- AlEt3 adsorbed on hydroxylated monoclinic HfO2(001), with 7.6 bridging OH per nm², molecularly adsorbed at 0.95 per nm²: r2SCAN+rVV10 (remark: not checked against measurements; counts from the monomer, though the vapour can be largely dimers) energy of adsorption, negative when adsorption is favorable -1.99 eV
- H$_{2}$O$_{2}$/Ir(111) precovered with hfac at a density of 1.9 nm⁻², 1.61 nm² cell, hfac: hexafluoroacetylacetonate: RPBE//rev-vdW-DF2 (remark: the same calculation in rev-vdW-DF2 missed its lab check on clean surfaces; an adsorbed state may be short-lived) E$_{ad}$ (negative = bound) 0.27 eV
- cyclo[CH2CH2CH2CH2CHCH] adsorbed on Al/Ru-terminated RuAl(110): rev-vdW-DF2 (remark: this method missed its lab check) E$_{ad}$ (negative = bound) -1.28 eV, formation energy with CH$_{4}$(g) and H$_{2}$(g) as reference states 3.95 eV
- MeOH adsorbed on InP(100)-(2×2), ending in P dimers with one H each, molecularly adsorbed at 0.72 per nm²: ωB97M-V//r2SCAN+rVV10 (remark: not checked against measurements) energy of adsorption, negative when adsorption is favorable -0.53 eV
- BuSH adsorbed on bare monoclinic ZrO2(-111), molecularly adsorbed at 0.75 per nm²: ωB97M-V//r2SCAN+rVV10 (remark: not checked against measurements; at best metastable, as a reacted form is lower in r2SCAN+rVV10) energy of adsorption, negative when adsorption is favorable -1.26 eV
- PF$_{3}$/IrSi(011) (b < a < c setting, Si-terminated) with 16.5 Si/nm² preadsorbed, simulation cell of 1.57 nm² in the surface plane: optB88-vdW//rev-vdW-DF2 (remark: the same calculation in rev-vdW-DF2 missed its lab check on clean surfaces) E$_{ad}$ (negative = bound) -0.38 eV
- N$_{2}$H$_{4}$ on CH$_{2}$CHCH$_{2}$-precovered Mo(321) (2.7 CH$_{2}$CHCH$_{2}$/nm²), simulation cell of 1.11 nm² in the surface plane: optB88-vdW//rev-vdW-DF2 (remark: the same calculation in rev-vdW-DF2 missed its lab check on clean surfaces; the layer rearranges into a higher form than its reference, and a lower one may exist) E$_{ad}$ (negative = bound) -1.31 eV, ΔE$_{ads}$ relative to the clean surface (positive = weaker adsorption) 0.54 eV
- EtSH adsorbed on bare NiO(100), coverage 0.73 per nm², intact: HSE06-D3//r2SCAN+rVV10 (remark: not checked against measurements; no Hubbard U) energy of adsorption, negative when adsorption is favorable -0.91 eV
- CO adsorbed on the bare a-Al$_{2}$O$_{3}$ surface (a = amorphous), molecularly adsorbed at 0.90 per nm²: rev-vdW-DF2//r2SCAN+rVV10 (remark: not checked against measurements; one small patch, and a learned potential made the glass) energy of adsorption, negative when adsorption is favorable -0.60 eV
- Si$_{2}$Cl$_{6}$* on Si-terminated C54-TiSi$_{2}$(111) with 3.7 preadsorbed N(CH$_{3}$)$_{2}$* per nm², simulation cell of 1.36 nm² in the surface plane: optB88-vdW//rev-vdW-DF2 (remark: the same calculation in rev-vdW-DF2 missed its lab check on clean surfaces) E$_{ad}$ (negative = bound) -0.69 eV, ΔE$_{ads}$ relative to the clean surface (positive = weaker adsorption) -0.04 eV
- NH$_{2}$ on the bare TaC(100) surface, molecularly adsorbed at 0.78 per nm²: rev-vdW-DF2 (remark: the same calculation in r2SCAN+rVV10 missed its lab check) energy of adsorption, negative when adsorption is favorable -3.15 eV
- RhCl(CO)$_{2}$/Rh(100): r2SCAN+rVV10//rev-vdW-DF2 (remark: the same calculation in rev-vdW-DF2 missed its lab check; some starts fell apart, so it may be short-lived) E$_{ad}$ (negative = bound) -4.56 eV, ΔE$_{f}$ (vs. Rh(s), CH$_{4}$(g), H$_{2}$O(g), HCl(g), H$_{2}$(g)) 1.09 eV